compound & space group & case & theory & result \\
\hline
Ni$_3$InSnSe$_2$ & R$\bar{3}$m & - & r2SCAN & bulk elastic modulus 82 GPa \\
ZrTiN$_2$ & P6$_3$/mmc & - & r2SCAN & heat of formation -1.84 eV per atom \\
(10$\bar{1}$4) calcite-type AlBO$_3$ surface & R$\bar{3}$c & - & band alignment in G0W0 (on r²SCAN's bands) & G₀W₀ ionization energy (IE) of the lowest-energy facet 10.25 eV; EA (G0W0, most stable surface) 0.79 eV \\
Sc2TcSi2 & P4/mbm & - & r2SCAN & cell volume per atom 16.6 A^3/atom \\
RaAg$_2$SiSe$_4$ & I222 & - & a fit to the RPA's screening (on r²SCAN's bands) & inverse screening length 1.23 Å⁻¹ \\
W$_2$TeS$_3$ & P6$_3$/mmc & - & r²SCAN+rVV10 & net magnetic moment μ 0.00 μB/atom \\
K2UW2O10 & Pnma & (001) surface, on: anion & r2SCAN & adsorption energy of atomic hydrogen on a surface anion -0.25 eV \\
TaFeSn & F$\bar{4}$3m & - & r2SCAN & elastic shear modulus 81 GPa; Young's modulus E 207 GPa \\
Lu$_3$BiO$_6$ & Ia$\bar{3}$ & - & HSE06 & calculated energy band gap 3.46 eV \\
CsIr$_4$Al$_2$Ge$_2$ & P4/mmm & - & r2SCAN & bulk elastic modulus 65 GPa \\
LiCuZnSiS4 & I-4 & - & HSE06 & calculated E$_g$ (direct) 3.62 eV; mass per unit volume 3.24 g/cc; decomposition energy (negative if stable) 13 meV atom⁻¹ \\
AlSb & F$\bar{4}$3m & - & an optimally tuned hybrid (PBE-based) & tuned SR EXX fraction 26.8 %; quadratic spread of the Wannier function used to tune the functional 3.82 Å² \\